Computed values

crystal; symmetry; case; method; remark; result
the transition state of the gas-phase protolysis MoO2Br2 + HI → MoO2BrI + HBr; -; singlet path; ωB97X-D3(BJ); -; "absolute frequency of the imaginary mode 538 cm⁻¹; Hirshfeld partial charge summed over the first reactant's atoms -0.10 e"
β-silicon nitride; -; N_{Si} center, in its lowest form at each charge; HSE; not checked against measurements; defect relaxation volume for q = 0 -5.9 Å^3
α-quartz silicon dioxide; No. 154; C_{O} center, charge 0, spin 1, about C1 symmetry, nucleus: Si with 3 O at 1.61 to 1.62 Å and 1 C at 1.79 Å, 1.79 Å from the atom with the most spin, the lower in isotropic coupling's size of 2 such; HSE; the isotropic part lacks core polarization; "²⁹Si a_iso 27.9 MHz; A_dip(²⁹Si) (A∥ = A_iso + 2A_dip) 1.74 MHz"
Ti(NH2)Cl3* → Ti(NH2)Cl2* + Cl* on N/Ti-terminated TiN(100); -; -; RPBE//rev-vdW-DF2; this method puts whole depositions too far uphill; energy change of the surface reaction, each species adsorbed on its own 0.80 eV
the gas-phase dissociation SnCl3(NEtMe)⁺ → SnCl2(NEtMe) + Cl⁺; -; -; ωB97M-V//ωB97X-D3(BJ); "not checked against measurements; the ion is at best metastable"; ΔE of dissociation at 0 K 8.10 eV
the aqueous cleavage of the Si-Si bond of SiH3-SiH3 (a cluster model of silicon) by HO2⁻ (keeping its O-O bond); -; 3 further explicit waters, etchant at 1 mol/L, associative path; ωB97M-V/C-PCM//B3LYP-D4; "this method missed its lab check; no saddle was found, so a constrained structure stands in for it"; Gibbs free energy of TS2 (Si–Si bond cleavage) relative to the separated reactants at 25 °C 39.5 kJ/mol
Al/Rh-terminated RhAl(110) with adsorbed RhCl3; -; -; r2SCAN+rVV10//rev-vdW-DF2; "the same calculation in rev-vdW-DF2 missed its lab check; some starts fell apart, so it may be short-lived"; "adsorption energy, with more negative values meaning stronger binding -4.97 eV; formation energy E_f with respect to solid rhodium and gaseous HCl and H2 -2.37 eV"
amorphous HfSiO4 network; -; one H2 molecule, at one cell's bottleneck, in a ring of 2 Hf, 4 Si and 6 O atoms, centred 2.23 Å from the nearest atom of the undisturbed glass, closest contact H to O 2.12 Å; PBE0-D3(BJ) on r2SCAN+rVV10 geometries; "not checked against measurements; a learned potential made the glass"; "activation energy for permeation, from the gas phase to the top of the easiest path through the glass 0.29 eV; migration barrier from the lowest-energy site to the highest saddle point on the most favorable path through the glass 0.48 eV"
ordered Na0.5Li2.5Sn2; No. 160; r2SCAN structure; LAK; -; mean Fermi velocity vF 5.71 ×10⁵ m/s
Ru(dmbd)(CO)2* on a-TiO2 (4.1 OH per nm²), formed via Ru(dmbd)(CO)3 → Ru(dmbd)(CO)2* + CO; -; H2 adsorbed, 1.46 nm² cell; HSE06-D3(BJ)//r2SCAN+rVV10; "not checked against measurements; one patch of a glass that a learned potential made"; molecular E_ads, negative for exothermic adsorption -0.29 eV
GaN(1-100) with an overlayer of SiO2; -; "O atom (bonded to 2 Si at 1.59 to 1.60 Å with an angle of 148°; 5.6 Å into the amorphous SiO2 from the interface) in a stack"; HSE06 ΔSCF; "atoms' shifts narrowly missed their lab check; one small model of the interface"; O 1s core-level shift with respect to the mean binding energy in the a-SiO2 interior 0.05 eV
amorphous InGaZnO4 of low density (5.53 g/cm³); -; "Ga atom (bonded to 4 O; 3.95 Å from the defect) at an O vacancy holding two H (charge +2; as one H on metal and a hydroxyl; the missing O was bonded to 2 In and 1 Zn; nearest metals In at 2.1 Å, In at 2.1 Å, Zn at 2.6 Å, Zn at 3.6 Å and Zn at 3.6 Å)"; r²SCAN; "not checked against measurements; a learned potential made the glass; without the cell's charged background, about 0.2 eV higher per unit of positive charge; with the core hole its sign may differ"; "initial-state chemical shift of the Ga 1s binding energy from its mean in the defect-free film 0.25 eV; initial-state Ga 1s core-level binding energy shift relative to the same atom in the defect-free structure 0.03 eV"
PH2* → PH* + H* on the Si-terminated Mo3Si(110) surface; -; -; harmonic transition-state theory on r2SCAN+rVV10//rev-vdW-DF2; the same calculation in rev-vdW-DF2 missed its lab check on barriers; "log10(kf/s⁻¹) at 200 °C 11.3; log10(kf/s⁻¹) at 300 °C 11.6; log10(kf/s⁻¹) at 400 °C 11.8; log10 of the reverse rate constant in s⁻¹ at 300 °C, per site at unit coverages 7.9"
HfNi4P2; No. 136; r2SCAN structure; r2SCAN + spin-orbit coupling + Boltzmann transport with a constant mean free path; the same calculation in r2SCAN missed its lab check; "low-field ordinary Hall constant at 295 K for a field applied along the a direction (positive if hole-like) 0.670 ×10⁻¹⁰ m³/C; ordinary Hall coefficient R0 in the low-field limit (T = 295 K, H ∥ c, negative for electrons) 0.346 ×10⁻¹⁰ m³/C; direction-averaged ordinary low-field Hall coefficient RH at 295 K (negative for electrons) 0.562 ×10⁻¹⁰ m³/C"
polar o-HfO2 with 6.25% of the cations replaced by Y and 1.56% of the O sites left vacant as compensation; -; (111) film at +3% biaxial strain, one quasi-random Hf30Y2O63 cell; r2SCAN+rVV10; -; "mass density 9.806 g/cm^3; effective IR-active phonon frequency 257 cm⁻¹"
SiMe2(NMe2)2 adsorbed on fluorinated monoclinic HfO2(-111), with 18.3 F per nm²; -; coverage 0.76 per nm², intact; r2SCAN+rVV10; "the surface is metastable, as it has a lower form; a bond of the surface opens"; "energy cost of deforming the surface to its adsorbed geometry 2.47 eV; E_def(adsorbate) 0.76 eV; ΔE_int of the deformed adsorbate and slab -5.05 eV; nonlocal correlation contribution to the adsorption energy (dispersion) -0.37 eV"